Simulation summary

According to DFT-PBE, TaNb3As2P2 (Cm) has a calculated band gap of 0.0 eV.
At the PET-OMAD-S (machine-learned potential) level, ordered Si2.5Ge0.5Sb4 (Pm, monoclinic) (remark: without LO-TO splitting) shows a highest zone-center phonon of 339 cm-1.
According to PBE+D3(BJ), ordered Cd0.5Zn0.5SnO2 (P4mm, tetragonal) (external pressure of 3 GPa) has a lattice constant a of 3.958 Å, a lattice constant c of 15.29 Å, a density of 6.644 g/cm³, a mean distance to the nearest neighbour of 2.163 Å, a shortest distance from Cd to its first shell of neighbours of 2.174 Å and a longest distance from Cd to its first shell of neighbours of 2.181 Å.
At the SevenNet-0 (machine-learned potential) level, IrRuSr4O8 (C2/m, monoclinic) (under biaxial strain of -1% in the (010) plane) shows an energy relative to the unstrained cell of 1.626 meV/atom and a mean in-plane stress, positive in tension of -1.859 GPa.
According to DFT (LDA), ordered PbS0.5Se0.5 (P4/mmm, tetragonal) has a formation energy of -0.6 eV/atom.
According to DFT (LDA), CdAu2Pt4Li (Pmmm, orthorhombic) (under biaxial strain of +1.2% in the (001) plane) has a volume of 15 Å³/atom.
At the DFT-PBEsol level, Al3ScO6 (R-3, rhombohedral) (with the lattice vectors of GaAl3O6) shows a shear modulus (Hill average) of 121.6 GPa, a Young's modulus (Hill average) of 311.4 GPa, an elastic constant C11 of 454.5 GPa, an elastic constant C12 of 150.7 GPa and an elastic constant C13 of 143.9 GPa.
According to MACE-MPA-0+D3(BJ) (machine-learned potential), SnMgNa2 (P63/mmc, hexagonal) (+2% [0001] uniaxial strain, lateral dimensions fixed) has an energy relative to the unstrained cell of 1.467 meV/atom and a uniaxial stress, positive in tension of 0.877 GPa.
At the LDA (VWN) level, ordered ReS0.75Se0.5Te0.75 (P3m1, trigonal) shows a density of states within about 0.4 eV of the Fermi level of 0.763 states/eV per atom.
At the SCAN level, SnMgAs2 (R3m, rhombohedral) (uniaxial strain ε = -3% along [0001]) (remark: doubtful) shows a density of states within about 0.2 eV of the Fermi level of 0.047 states/eV per atom.
At the DFT-PBEsol level, LiInTe2 (P3m1) (+0.75% biaxial strain in the (0001) plane) shows an energy relative to the unstrained cell of 0.668 meV/atom and a mean in-plane stress, positive in tension of 0.448 GPa.
According to DFT-PBE, SnPbCs4Se6 (Cm, monoclinic) has a formation energy of -0.9 eV/atom.
According to DFT-PBEsol, PdTi2ZrSi4 (Pm, monoclinic) (under biaxial strain of +1% in the (010) plane) has a lattice constant a of 5.111 Å, a lattice constant b of 3.677 Å, a lattice constant c of 6.559 Å, a density of 5.469 g/cm³, a mean distance to the nearest neighbour of 2.495 Å and a shortest distance from Pd to its first shell of neighbours of 2.455 Å.
At the DFT-PBEsol level, ordered Cd0.25Mg0.5Zn0.25O (Amm2, orthorhombic) (under biaxial strain of -2.4% in the (001) plane) shows a calculated band gap of 1.4 eV.
According to DFT-PBE, InBNSb (R3m, rhombohedral) (remark: doubtful) has a Drude plasma energy (mean over directions) of 2.249 eV, a Drude plasma energy (in the basal plane) of 2.505 eV and a resistivity times mean free path, ρλ (along c) of 106.9 10⁻¹⁶ Ω m².
At the PET-MAD-S 1.6 (machine-learned potential) level, SnGe2N4 (R3m, rhombohedral) shows a shear modulus (Hill average) of 129.2 GPa, a Young's modulus (Hill average) of 321.9 GPa, an elastic constant C11 of 408.0 GPa, an elastic constant C12 of 127.5 GPa, an elastic constant C13 of 93.79 GPa and an elastic constant C33 of 458.4 GPa.
According to DFT (LDA), SnPbP2 (R3m, rhombohedral) has an elastic constant C11 of 74.75 GPa, an elastic constant C12 of 24.86 GPa, an elastic constant C13 of 12.00 GPa, an elastic constant C33 of 38.37 GPa and an elastic constant C44 of -7.08 GPa.
According to DFT-PBEsol, a free-standing 2D crystal of PtTaS3Se (biaxially strained in plane by +1%) has a density of states within about 0.2 eV of the Fermi level of 0.629 states/eV per atom, an energy relative to the unstrained cell of 1.540 meV/atom and a mean in-plane stress, positive in tension of 0.889 N/m.
At the PBE+D3(BJ) level, ordered GeSSe0.5Te0.5 (P3m1, trigonal) shows a density of 5.277 g/cm³, a mean distance to the nearest neighbour of 2.547 Å, a lattice constant a of 3.485 Å, a lattice constant c of 12.45 Å and a mean distance from the Ge site to its 6 nearest neighbours of 2.608 Å.
According to BLYP, VNbO4 (Cmmm, orthorhombic) has a volume of 12 Å³/atom.
According to PET-OMAD-S (machine-learned potential), TaNb2N3 (Pmn21) (+1.6% biaxial strain in the (001) plane, other dimensions held) has an energy relative to the unstrained cell of 12.58 meV/atom and a mean in-plane stress, positive in tension of 11.42 GPa.
According to DFT-PBE, CdHgS2 (P-4m2) has a formation energy of -0.4 eV/atom.
At the DFT-PBE level, NiSi2 (Fm-3m) (+1% biaxial strain in the (001) plane) shows a density of states within about 0.2 eV of the Fermi level of 0.293 states/eV per atom and a mean Fermi velocity of 6.742 10⁵ m/s.
According to DFT-PBE, PrVSi3 (P63/mmc) has a formation energy of -0.5 eV/atom.